At the DFT (PBE) level, ordered Sn0.5Si0.5O2 (space group P63, no. 173) ((0001)-plane biaxial strain: -2%) shows a strain normal to the (0001) plane of 0.775 %.

According to HSE06 hybrid DFT, Sr2SnTiO6 (space group I4/m, no. 87) has a calculated smallest direct gap of 4.711 eV.

According to r2SCAN meta-GGA, Cu2NiSe3 (space group P-6m2, no. 187) (remark: doubtful: it includes the strain energy of another functional's geometry) has a formation energy of -0.13 eV/atom.

According to PET-OMat-S (machine-learned potential), delta-TiCu (space group P4/mmm, no. 123) (+1.2% axial strain in the [100] direction) (remark: without LO-TO splitting) has a highest zone-center phonon frequency of 212 cm-1.

According to DFT (PBE), Au4In3Sn (space group Pmm2, no. 25) has a lattice constant a of 3.813 Å, a lattice constant b of 4.317 Å, a lattice constant c of 10.74 Å, a density of 11.75 g/cm³, a mean distance to the nearest neighbour of 2.841 Å and a shortest distance from Au to its first shell of neighbours of 2.832 Å.

According to DFT (PBEsol), CeO (space group R3m, no. 160) (remark: not the ground state) has a lattice constant a of 3.815 Å, a lattice constant c of 18.72 Å, a density of 6.590 g/cm³, a mean distance to the nearest neighbour of 2.304 Å, a shortest distance from Ce to its first shell of neighbours of 2.251 Å and a longest distance from Ce to its first shell of neighbours of 2.535 Å. Experimentally, CeO (Fm-3m) has a density of 7.9 g/cm³.

At the MACE-MPA-0 (machine-learned potential) level, ErNbO4 (space group I-4m2, no. 119) (remark: without LO-TO splitting) shows a highest zone-center phonon frequency of 643 cm-1.

According to WC, Tl3SbCl6 (space group Fm-3m, no. 225) has a calculated band gap of 1.41 eV.

At the SevenNet-l3i5 (machine-learned potential) level, ScTaIn2As2 (space group F222) (+1.5% biaxial strain in the (001) plane) shows a volume of 20.0 Å³/atom.

At the MACE-MPA-0 (machine-learned potential) level, LiCdPO4 (space group I-4, no. 82) shows a lowest optical phonon at the zone centre (negative if imaginary) of 131.5 cm⁻¹.

At the SevenNet-l3i5 (machine-learned potential) level, Zn4InAlO7 (space group P63/mmc, no. 194) (remark: without LO-TO splitting) shows a highest zone-center phonon frequency of 628 cm-1.

At the MACE-MPA-0 (machine-learned potential) level, WTiSi2 (space group Pmc21, no. 26) (remark: doubtful: it relaxed to a cell whose proportions differ from the given one's by over 8%) shows a volume of 14.1 Å³/atom.

According to PBE+D3(BJ), cubic CeO2 (-1% axial strain in the [110] direction) has an energy relative to the unstrained cell of 0.692 meV/atom and a uniaxial stress, positive in tension of -1.674 GPa.

At the DFT (PBE) level, YIn2N3 (space group P-3m1, no. 164) shows a shear modulus (Hill average) of 83.74 GPa, a Young's modulus (Hill average) of 213.1 GPa, an elastic constant C11 of 298.2 GPa, an elastic constant C12 of 97.54 GPa and an elastic constant C13 of 80.28 GPa.

According to r2SCAN+D4, InB2As3 (space group P-6m2, no. 187) (pressure: 4 GPa) has a calculated band gap of 0.00 eV.

At the GLLB-SC level, Li8HfO6 (space group R-3) (+2% biaxial strain in the (0001) plane, other dimensions held) shows a mean electron effective mass of 0.66 m_e.